## defect chalcopyrite HgGa2S4, geometry: r2SCAN
G₀W₀@r²SCAN results
calculated direct gap E_g^dir: 3.03 eV
experiment: smallest direct gap 2.84 eV